Task: estimate the DFT-LDA result for Sn$_{2}$PtNi (P$\bar{3}$m1, #164) (lattice parameters set to NiPtBi$_{2}$ values).
Answer: DOS near E$_{F}$ (about ±0.2 eV) 0.483 states/eV per atom and average Fermi velocity 7.815 10⁵ m/s

Q: What does WC give for Ni$_{6}$SiGa (P4/mmm, #123)?
A: The DOS near E$_{F}$ (about ±0.2 eV) is 0.908 states/eV per atom, the spin polarisation near the Fermi level is -27.55 % and the maximum local spin moment is 0.165 μ_B.

Q: What does TASK give for L12-ordered CuAu$_{3}$ (remark: doubtful)?
A: The DOS near E$_{F}$ (about ±0.2 eV) is 0.306 states/eV per atom.

Q: What does vdW-DF-C09 give for Pt2Mo-type Ni$_{2}$V (Immm, #71)?
A: The DOS near E$_{F}$ (about ±0.2 eV) is 0.839 states/eV per atom and the average Fermi velocity is 3.541 10⁵ m/s.

Task: estimate the HSE03 result for Cu$_{4}$Pt$_{2}$Ba (I4/mmm, #139).
Answer: DOS near E$_{F}$ (about ±0.2 eV) 0.319 states/eV per atom

Task: estimate the HSE06 hybrid DFT result for AlTaZrC (P$\bar{3}$m1, #164).
Answer: DOS near E$_{F}$ (about ±0.2 eV) 0.261 states/eV per atom

Task: estimate the BEEF-vdW result for PbAu$_{3}$Ba$_{2}$ (Pmm2, #25).
Answer: DOS near E$_{F}$ (about ±0.2 eV) 0.473 states/eV per atom

Task: estimate the r2SCAN meta-GGA result for Ir$_{3}$Ti (P6$_{3}$/mmc, #194).
Answer: DOS near E$_{F}$ (about ±0.2 eV) 0.748 states/eV per atom

Q: What does HISS give for LaYRhCu (Amm2)?
A: The DOS near E$_{F}$ (about ±0.2 eV) is 0.521 states/eV per atom and the average Fermi velocity is 4.965 10⁵ m/s.

Task: estimate the r2SCAN meta-GGA result for In2Se (P-3m1) (-1.5% biaxial strain in the (11-20) plane, other dimensions held).
Answer: DOS near E$_{F}$ (about ±0.2 eV) 0.293 states/eV per atom, average Fermi velocity 8.653 10⁵ m/s, energy relative to the unstrained structure 3.053 meV/atom and mean in-plane stress σ$_{∥}$ (positive = tensile) -1.260 GPa

Task: estimate the HSEsol result for Co$_{2}$LuGe$_{2}$ (I4/mmm, #139).
Answer: DOS near E$_{F}$ (about ±0.2 eV) 0.224 states/eV per atom

Task: estimate the r2SCAN+SOC result for Ta$_{2}$Nb$_{2}$CN$_{2}$ (Imm2, #44).
Answer: DOS near E$_{F}$ (about ±0.2 eV) 0.428 states/eV per atom

Q: What does r2SCAN meta-GGA give for HfZr3N4 (Pmmm)?
A: The DOS near E$_{F}$ (about ±0.2 eV) is 0.306 states/eV per atom.

Q: What does SCAN give for GaNi$_{2}$Si (P6$_{3}$/mmc, #194)?
A: The DOS near E$_{F}$ (about ±0.2 eV) is 0.295 states/eV per atom.

Task: estimate the HSE12s+SOC result for Zn$_{2}$YCa (Fm$\bar{3}$m, #225).
Answer: DOS near E$_{F}$ (about ±0.2 eV) 0.525 states/eV per atom and average Fermi velocity 6.435 10⁵ m/s

Q: What does r2SCAN+SOC give for CoGdSi (P4/nmm, #129)?
A: The DOS near E$_{F}$ (about ±0.2 eV) is 0.576 states/eV per atom, the maximum local spin moment is 6.902 μ_B and the maximum magnitude of the site-projected orbital moment is 0.015 μ_B.

Q: What does r2SCAN+rVV10 give for IrRu$_{3}$ (Pmm2, #25)?
A: The DOS near E$_{F}$ (about ±0.2 eV) is 0.766 states/eV per atom, the average Fermi velocity is 6.129 10⁵ m/s, the Drude ħω_p (rms average over x, y and z) is 8.344 eV and the ρ × λ (directional average) is 4.984 10⁻¹⁶ Ω m².

Task: estimate the SCAN result for AlGaBa$_{2}$ (R3m, #160) ((0001) in-plane biaxial strain of +4.5%).
Answer: DOS near E$_{F}$ (about ±0.2 eV) 0.592 states/eV per atom

Task: estimate the r2SCAN meta-GGA result for CuAlSn (F-43m).
Answer: DOS near E$_{F}$ (about ±0.2 eV) 0.277 states/eV per atom, average Fermi velocity 10.71 10⁵ m/s, Drude ħω_p (rms average over x, y and z) 6.805 eV and ρ × λ (directional average) 12.07 10⁻¹⁶ Ω m²

Task: estimate the TASK result for CuGeBi (F$\bar{4}$3m, #216).
Answer: DOS near E$_{F}$ (about ±0.2 eV) 0.266 states/eV per atom and average Fermi velocity 7.044 10⁵ m/s

Q: What does HSE06 hybrid DFT give for NiTa (Cmcm, #63)?
A: The DOS near E$_{F}$ (about ±0.2 eV) is 0.531 states/eV per atom and the average Fermi velocity is 3.320 10⁵ m/s.

Q: What does DFT (PBEsol) give for Cu$_{5}$Nb (F$\bar{4}$3m, #216)?
A: The DOS near E$_{F}$ (about ±0.2 eV) is 0.488 states/eV per atom, the arithmetic mean of the Voigt and Reuss shear moduli is 78.18 GPa, the modulus of elasticity (Hill average) is 204.9 GPa, the C$_{11}$ is 260.7 GPa, the C$_{12}$ is 140.0 GPa and the C$_{44}$ is 92.99 GPa.

Task: estimate the DFT (PBEsol) result for SnMn$_{2}$S$_{4}$ (Cmmm, #65) ([010], [100] shear strain component = +1.5%).
Answer: DOS near E$_{F}$ (about ±0.2 eV) 0.120 states/eV per atom, maximum local spin moment 4.107 μ_B, energy relative to the unstrained structure 0.490 meV/atom and shear stress τ 0.556 GPa

Q: What does r2SCAN+rVV10 give for Zn$_{5}$Fe (R32, #155) (remark: not the ground state)?
A: The DOS near E$_{F}$ (about ±0.2 eV) is 0.393 states/eV per atom, the spin polarisation near the Fermi level is -44.46 % and the maximum local spin moment is 2.720 μ_B.

Q: What does LDA (VWN) give for InZr$_{3}$ (P6$_{3}$/mmc, #194)?
A: The DOS near E$_{F}$ (about ±0.2 eV) is 0.996 states/eV per atom.

Task: estimate the rVV10 result for V$_{4}$NbZr (F$\bar{4}$3m, #216) (under uniaxial strain of +1% in the [111] direction, other dimensions fixed).
Answer: DOS near E$_{F}$ (about ±0.2 eV) 1.836 states/eV per atom

Q: What does DFT (PBEsol) give for TlTa$_{3}$ (P4/mmm, #123) (under 4.5 GPa pressure)?
A: The DOS near E$_{F}$ (about ±0.2 eV) is 0.518 states/eV per atom and the average Fermi velocity is 3.745 10⁵ m/s.

Task: estimate the DFT (PBEsol) result for In$_{2}$HgSrGe (I4mm, #107) ((110) in-plane biaxial strain of -2.4%).
Answer: DOS near E$_{F}$ (about ±0.2 eV) 0.304 states/eV per atom, energy relative to the unstrained structure 5.517 meV/atom and mean in-plane stress σ$_{∥}$ (positive = tensile) -1.613 GPa

Task: estimate the r2SCAN meta-GGA result for Rh6Al2B (Fm-3m).
Answer: DOS near E$_{F}$ (about ±0.2 eV) 0.679 states/eV per atom

Task: estimate the r2SCAN meta-GGA result for CrMgTeO$_{6}$ (P312, #149).
Answer: DOS near E$_{F}$ (about ±0.2 eV) 0.247 states/eV per atom, spin polarisation near the Fermi level 100 % and maximum local spin moment 1.871 μ_B

Task: estimate the DFT (PBEsol) result for Al$_{4}$PdSi (R$\bar{3}$m, #166).
Answer: DOS near E$_{F}$ (about ±0.2 eV) 0.320 states/eV per atom

Task: estimate the DFT (PBEsol) result for HgCu$_{2}$GeS$_{2}$Te$_{2}$ (Fmm2, #42) ((010) in-plane biaxial strain of -1.6%).
Answer: DOS near E$_{F}$ (about ±0.2 eV) 0.094 states/eV per atom, energy relative to the unstrained structure 4.232 meV/atom and mean in-plane stress σ$_{∥}$ (positive = tensile) -1.837 GPa